Within SevenNet-0 (machine-learned potential), CdBa2B6O12 (#148) is found to have an E_f of -2.56 eV atom⁻¹.
An ultrathin sheet of SnSSe (uniaxial ε = -2.4% along the shortest lattice translation) was studied in MACE-MPA-0+D3(BJ) (machine-learned potential), where its energy relative to the unstrained structure equals 4.587 meV per atom and its σ2D (uniaxial, tensile positive) equals -1.556 N/m.
AgCo (#187) (spin polarization neglected) was studied in GGA-PBE, where its V/N equals 14.2 Å³ per atom.
Within PBE+D3(BJ), In3GaSe4 (P3m1) is found to have a lattice parameter along the a axis of 3.962 Å, a unit-cell parameter c of 16.60 Å, a crystal density of 5.372 g/cm³, an average nearest-neighbor distance ⟨dNN⟩ of 2.616 Å, a minimum first-shell distance around In of 2.627 Å and a longest In–X distance (X = first-shell neighbor) of 2.789 Å.